First-principles data

We ran r²SCAN on rhombohedral SSe<sub>4</sub>Zn<sub>5</sub> [R3m] and found that its shear modulus G is 31 GPa and its elastic modulus is 81 GPa. When monoclinic SnTi<sub>4</sub> [P2<sub>1</sub>/m] is calculated with r²SCAN, the K<sub>0</sub> is 111 GPa. We ran HSE06 on trigonal BaNa<sub>2</sub>S<sub>2</sub> [P-3m1] and found that its calculated energy band gap is 4.06 eV. When orthorhombic Fe<sub>5</sub>Ir<sub>7</sub> [Cmmm] is calculated with r²SCAN, the shear modulus G is 135 GPa and the elastic modulus is 345 GPa. When trigonal GaO<sub>3</sub>Si [P-31m] is calculated with r²SCAN, the density is 4.22 g/cm3, the decomposition energy (negative if stable) is 234 meV atom⁻¹ and the E<sub>coh</sub> is 5.49 eV per atom. When monoclinic CeMnO<sub>6</sub>Sr<sub>2</sub> [P2<sub>1</sub>/c] is calculated with r2SCAN+U, the formation energy is -3.00 eV per atom. When orthorhombic AsS<sub>3</sub>Sb [Pnma] is calculated with HSE06, the calculated energy band gap is 1.33 eV. As measured, AsS3Sb (amorphous) has an optical gap of 1.93 eV (film, 298 K, indirect allowed Tauc fit, as-prepared, optical transmission). When the (33-1) surface plane of monoclinic Be<sub>2</sub>Te<sub>3</sub>Zn [Cc] is calculated with r2SCAN+rVV10, the surface energy σ is 0.52 J/m^2. We ran HSE06 on monoclinic P<sub>3</sub>SbSn<sub>2</sub>Zn<sub>2</sub> [C2] and found that its calculated smallest direct gap is 1.06 eV. When orthorhombic GeMn<sub>5</sub> [Cmmm] is calculated with r²SCAN, the K<sub>0</sub> is 72 GPa. When orthorhombic CaMgPd [Pnma] is calculated with r2SCAN+rVV10, the net magnetization is 0.00 μB/atom. When the (20-1) surface plane of monoclinic O<sub>5</sub>Ru<sub>2</sub> [C2/c] is calculated with r²SCAN, the surface energy σ is 1.09 J/m^2. When monoclinic LaO<sub>6</sub>RuSrZn [Pc] is calculated with HSE06, the HSE06 band gap reduction on ferromagnetic spin alignment is 0.24 eV and the HSE06 band gap in the ferromagnetic state is 2.37 eV. We ran r²SCAN on the (100) surface plane of monoclinic O<sub>8</sub>Si<sub>2</sub>V<sub>3</sub> [P2<sub>1</sub>/c] and found that its surface energy σ is 0.87 J/m^2. When monoclinic Ba<sub>3</sub>C<sub>2</sub>F<sub>5</sub>LaN<sub>4</sub> [Cm] is calculated with HSE06, the formation energy is -2.42 eV per atom. When tetragonal La<sub>2</sub>SnTe [I4<sub>1</sub>/amd] is calculated with r²SCAN, the calculated energy band gap is 0.00 eV.